Calculated properties

Compound	Case	Theory	Cd–O(ligand carboxyl) bond distance (mean) [angstrom]	Mean bond length ⟨Cd–Ow⟩ [angstrom]	Count of donated hydrogen bonds to outer-sphere water	Number of hydrogen bonds donated to the solute by outer-shell water molecules
aqueous [Cd(C2O4)2(H2O)2]²⁻	octahedral, singlet, ligand bound by 4 carboxyl O; ligand, in any protonation state: oxalate	B3LYP-D4/C-PCM with 12 explicit outer waters	2.321	2.336	4	9